PBEsol run on BaTiO₃-based perovskite alloy with 4 La on the Ba sublattice and 4 Ga on the Ti sublattice per 8 formula units, a single unstressed quasirandom cell of Cc symmetry, pseudocubic lattice parameters a ≤ b ≤ c (remark: not checked against measurements; includes local shifts around the defects) finished: average polar displacement of Ti along a = 0.011 angstrom, average polar displacement of Ti along b = 0.011 angstrom, average polar shift of Ti in the c direction = 0.040 angstrom